LDA run on BeZn2Se3 (I-4m2) finished: formation energy = -0.70 eV per atom
vdW-DF-cx run on Ti2WRu3 (#123) (remark: doubtful: it includes the strain energy of another functional's geometry) finished: formation energy = -0.45 eV per atom